Task: estimate the r2SCAN+rVV10 result for the reaction Si2Cl6 → Si(SiCl3)Cl2* + Cl* on clean TiN (100) facet (A = 1.16 nm² per cell) (remark: an unconfirmed saddle).
Answer: Bader charge on the reacting Ti atom in the transition state 1.96 e, Bader charge on the reacting Si atom in the transition state 1.33 e and Bader charge on the reacting Cl atom in the transition state -0.66 e

Task: estimate the r2SCAN+rVV10 result for the reaction RuCpEt(CO)2 → C9H9O2Ru* + H* (by C-H scission; RuCpEt(CO)2 = dicarbonyl(cyclopentadienyl)(ethyl)ruthenium) on pristine C54-TiSi2(001) (A = 1.57 nm² per cell) (remark: the slab has a lower form).
Answer: Bader charge on the reacting Ti atom in the transition state 1.41 e, Bader charge on the reacting C atom in the transition state -0.44 e and Bader charge on the reacting H atom in the transition state -0.50 e

Task: estimate the r2SCAN+rVV10 result for the reaction C4H9S* + H2O → BuSH + OH* at a full inhibitor layer of butanethiol (bound by BuSH + OH* → C4H9S* + H2O; 2.7 per nm²) on amorphous TiO2 with 4.1 OH per nm² (1.46 nm² cell) (remark: one patch of a glass that a learned potential made).
Answer: Bader charge on the reacting Ti atom in the transition state 2.28 e, Bader charge on the reacting S atom in the transition state -0.43 e, Bader charge on the reacting O atom in the transition state -1.18 e and Bader charge on the reacting H atom in the transition state 0.41 e